Computed values

Compound; Symmetry; Case; Functional; Shortest oxygen-silicon distance [Å]; Shortest oxygen-molybdenum distance [Å]; Separation of the oxygen atom from the closest ideal O-neighboring silicon lattice site [Å]; O jump distance [Å]
MoSi2; I4/mmm; O migration by the interstitial mechanism, at the highest saddle for diffusion within the (001) plane, O next to 2 Si and 1 Mo; r2SCAN meta-GGA; 1.68; 2.04; 1.29; 1.45